First-principles data

Crystal; Symmetry; System; Functional; Remark; Surface energy [J/m²]
Sr₃Ni₃Ga₄ (112̄0) surface; R3m; 10.3 Å thick film; r²SCAN+rVV10; doubtful: it includes the strain energy of another functional's geometry; 1.21
Au₃In₄Bi₃ (112̄0) surface; P3m1; 6.7 Å thick film; DFT (PBEsol); -; 0.46
BaMg2AuSi; I4mm; (100) surface, 9.1 Å film; rMS-RPBEl; doubtful: it includes the strain energy of another functional's geometry; 0.82
GaAl₄P₄As (010) surface; Cm; 7.8 Å thick film; DFT (PBEsol); -; 0.91
SrPd2ZnAl; I-4m2; (100) surface, 4.2 Å film; rev-vdW-DF2; doubtful: it includes the strain energy of another functional's geometry; 1.07
CaPt₆B₂ (101̄1) surface; P6/mmm; 10.8 Å thick film; DFT (r2SCAN); -; 1.76
YTi₂Rh₂ (100) surface; I4/mmm; 8.4 Å thick film; r²SCAN+SOC; doubtful: it includes the strain energy of another functional's geometry; 1.79
PuRh₃ (111) surface; Pm3̄m; 11.4 Å thick film; rev-vdW-DF2; doubtful: it includes the strain energy of another functional's geometry; 2.22
Fe₂Pt₃Ni (101) surface; P4/mmm; 10.4 Å thick film; hybrid DFT (HSE06); doubtful: it includes the strain energy of another functional's geometry; 1.89
MgInAl (100) surface; P4/nmm; 9.3 Å thick film; r²SCAN+rVV10; -; 0.76
In₂AlNAs₂ (100) surface; I4̄m2; 7.9 Å thick film; MACE-MPA-0 (machine-learned potential); -; 0.48
EuPtGe₃ (100) surface; I4mm; 8.9 Å thick film; DFT (PBEsol); -; 0.90